interstitial H in amorphous In-Ga-Zn oxide (In:Ga:Zn = 2:2:1), charge +1, as a hydroxyl whose O is bonded to Zn at 1.99 Å, In at 2.20 Å, In at 2.44 Å, with the next O 1.52 Å from H by DFT (r2SCAN) (remark: a learned potential made the glass; this method's wavenumbers just missed their lab check) → calculated harmonic O-H stretch frequency 2693 1/cm, interatomic distance of the O–H bond 1.018 angstrom, QB(H) 0.63 e
H interstitial defect in a low-density amorphous InGaZnO4 network (4.75 g cm⁻³), charge +1, hydroxyl O bonded to In at 2.12 and 2.13 Å, next O at 3.14 Å from H by DFT (r2SCAN) (remark: a learned potential made the glass; this method's wavenumbers just missed their lab check) → calculated harmonic O-H stretch frequency 3818 1/cm, interatomic distance of the O–H bond 0.962 angstrom, QB(H) 0.59 e